Simulation summary

crystal & case & method & remark & result \\
\hline
H/Si(100)-(2×1) (1 ML, one H per dimer atom) & O atom (in C6H15O3Si; bonded to C and Si; one of 3 alike) of the adsorbed product of the step Si-H* + Si(OEt)4 → Si-Si(OEt)3* + EtOH, adsorption density 0.85 nm⁻² & HSE06 ΔSCF on r2SCAN+rVV10 geometries & not checked against measurements; the product may have lower forms & core-level O 1s binding-energy shift (relative to O bonded to C and Si in gaseous Si(OEt)4) -1.01 eV \\
polar o-ZrO₂ with 6.25% of the cations replaced by Gd and 1.56% of the O sites left vacant as compensation & ε_biax = -1%, (001) film, one Zr₃₀Gd₂O₆₃ SQS, monodomain, axes: 1 long, 3 along P (P = 0 in fluorite) & r2SCAN & not checked against measurements; functionals disagree widely & piezoelectric constant d33,f of a clamped film (along its normal) -1.64 pm/V \\
gaseous Bi(tBu)Cl2 & - & PBE0-D3(BJ) & - & Bi-C distance (centre to ligand) 2.282 Å; Bi-Cl distance (centre to ligand) 2.445 Å; intrinsic atomic orbital charge on the central Bi 0.96 e; Bader charge on the central Bi 1.30 e \\
decomposition of surface-bound N₂ to 2 surface-bound nitrogen atoms on the Co(0001) facet & - & harmonic transition-state theory on r2SCAN+rVV10//rev-vdW-DF2 & the same calculation in rev-vdW-DF2 missed its lab check on barriers & log10 of the forward rate constant in s⁻¹ (200 °C) -8.3; log10 of the forward rate constant in s⁻¹ (300 °C) -4.7; log10 of the forward rate constant in s⁻¹ (400 °C) -2.3; log10 of the backward rate constant in s⁻¹ (300 °C, per site at unit coverages) -1.0; log10 of the reaction probability per collision from the gas (300 °C) -15.2 \\
reaction AlH3(N(CH3)3)* → AlH2(N(CH3)3)* + H* on Al/Ni-terminated NiAl(110) precovered with 6.4 Cl per nm² & periodic surface cell of 0.94 square nanometres & r2SCAN+rVV10//rev-vdW-DF2 & the same calculation in rev-vdW-DF2 missed its lab check on clean surfaces' barriers; the layer rearranges into a higher form than its reference, and a lower one may exist; the search may have missed a lower arrangement of the layer & activation barrier from the adsorbed reactant 0.24 eV; energy of the transition state relative to the gas-phase reactant -2.77 eV; energy of the transition state less that on the clean surface, both relative to the gas -0.52 eV \\
gaseous PMe2(NHtBu) & name: (tert-butylamino)dimethylphosphine & B2GP-PLYP-D3(BJ)//ωB97X-D3(BJ) & not checked against measurements & vertical ionization energy 8.34 eV; adiabatic ionization energy 7.10 eV \\
amorphous In-Ga-Zn oxide (In:Ga:Zn = 2:1:1) & Ga atom (bonded to 4 O; 2.95 Å from the defect) at interstitial H (charge -1; as a hydroxyl; nearest metals In at 2.7 Å, In at 2.8 Å, In at 2.9 Å, Ga at 2.9 Å and Ga at 2.9 Å) & LAK on r2SCAN geometries & such values missed their lab check; a learned potential made the glass; metals trap two of the electrons, and in HSE06 such forms are almost never as stable as charge +1; includes a lasting rearrangement of the glass & quadrupole coupling C_Q of ⁷¹Ga 13.0 MHz \\
a-InGaZnO₄ (cooling rate 270 K/ps) & O atom (bonded to 3 In and 1 Ga; to 2 In and 1 Ga without the defect; 3.63 Å from the defect) at an O vacancy holding one H (charge -1; as H on metal; the missing O was bonded to 2 In and 1 Ga; nearest metals Zn at 1.5 Å, In at 1.9 Å, Zn at 2.1 Å, Zn at 2.6 Å and Ga at 3.0 Å) & r2SCAN & such values missed their lab check; a learned potential made the glass; metals trap two of the electrons, and in HSE06 such forms are almost never as stable as charge +1; includes a lasting rearrangement of the glass & quadrupole coupling C_Q of ¹⁷O 4.27 MHz; field-gradient asymmetry η 0.46 \\
the gas-phase reaction CH3CH(CH3)OH → CH3CHCH2 + H2O & - & transition-state theory on ωB97M-V//PBE0-D3(BJ) with Lindemann falloff & this method missed its lab check on main-group rates & log10 of the rate constant in s⁻¹ (300 °C, in 100 Pa of N2) -10.9 \\
gas-phase dissociative electron attachment e⁻ + Co(EtCp)2 → Co(EtCp)⁻ + EtCp & - & B2GP-PLYP-D3(BJ)//ωB97X-D3(BJ) & not checked against measurements & thermochemical threshold energy at 0 K 3.05 eV \\
reaction cyclo[C(CH2CH3)CHCH(O)CHCHCH]* → PhEt* + O* on Mo(111) & PhEt: ethylbenzene & harmonic transition-state theory on r2SCAN+rVV10//rev-vdW-DF2 & the same calculation in rev-vdW-DF2 missed its lab check on barriers & log10 of the forward rate constant in s⁻¹ (200 °C) 9.7; log10 of the forward rate constant in s⁻¹ (300 °C) 10.3; log10 of the forward rate constant in s⁻¹ (400 °C) 10.8; log10 of the backward rate constant in s⁻¹ (300 °C, per site at unit coverages) -0.6 \\
substrate-free Hf₀.₅Zr₀.₅O₂ film with a thickness of 8 cation layers, cut parallel to the (011) plane of the polar Pca21 crystal & P ∥ c, alternating Hf/Zr planes, 3 H₂O(ads)/37 Å² on each face & r2SCAN+rVV10 & not checked against measurements; includes the effect of the field from its faces' net charge & excess energy per surface area (mean of both faces, relative to the crystal and free H2O at 0 K) 0.056 J/m²; energy relative to the bulk monoclinic (P21/c) phase and free H2O at 0 K 55.2 meV per cation \\
clean (100)-oriented TiN surface & MoCl5 adsorbed on a full inhibitor layer of CF3COOH (bound by CF3COOH → C2O2F3* + ½ H2; 5.6 per nm²), 1.78 nm² periodic slab model & r2SCAN+rVV10 & not checked against measurements & molecular adsorption energy (negative if bound) -0.37 eV \\
alpha-cristobalite SiO₂ (101) surface, single silanol coverage 4.9 /nm² & reaction O-SiH(NMe2)2* + O3 → O-Si(NMe2)2(OOOH)* (oxidant's insertion; following O-H* + SiH(NMe2)3 → O-SiH(NMe2)2* + HNMe2; the grafted Si is bonded to one O of the surface), 1.63 nm² simulation cell & ωB97M-V//r2SCAN+rVV10 & not checked against measurements & adsorption energy before reaction (negative if bound) -0.15 eV; reaction energy (from the separated reactants to the product) -4.04 eV; reaction energy (from the separated reactants to the product, at the best site found) -4.13 eV \\
interstitial H near the interface of pseudomorphic Al0.25Ga0.75As on GaAs(001) & 5.6 Å into the Al0.25Ga0.75As from interface 1, bonded to 1 As + 1 Ga at charge +1, bonded to 1 Al at charge -1 & HSE06 & one site in one model; this method missed its lab check; includes rebonding & mass-weighted displacement ΔQ between the charge states (+1/-1) 9.0 amu^½ Å \\
aqueous [Co(C5H7O2)(H2O)4]⁺ & octahedral, quartet, ligand bound by 2 carbonyl O; ligand, in any protonation state: acetylacetonate & B3LYP-D4/C-PCM with no outer waters & - & bond length from Co to the ligand's carbonyl O 2.020 Å; shortest bond length from Co to water 2.151 Å; longest bond length from Co to water 2.185 Å \\